Computed values

At the r2SCAN-D4//ωB97X-D3(BJ) level, the electron-attachment-induced fragmentation of vapor-phase CF2ClBr into CFClBr⁻ and neutral F (remark: not checked against measurements) shows a thermochemical threshold at 0 K of 2.61 eV.
At the B2GP-PLYP-D3(BJ)//ωB97X-D3(BJ) level, the gas-phase ion-pair formation e⁻ + Ni(MeCp) → Ni⁺ + MeCp⁻ + e⁻ (remark: not checked against measurements) shows a thermochemical threshold at 0 K of 8.75 eV.